{"compound": "SrMgZn", "system": "(001)-cut slab, about 8 Å thick (on the ordered crystal's own axes), with Eu for the outermost Sr", "method": "PBEsol", "total magnetic moment per atom [μB per atom]": 2.38}